Simulation summary

CoSb3 (Im-3), neutral Sb-on-Co antisite, 32-atom cell by r2SCAN meta-GGA => mean outward relaxation of the nearest neighbours around the defect 0.300 Å, maximum change in position of a host atom 0.329 Å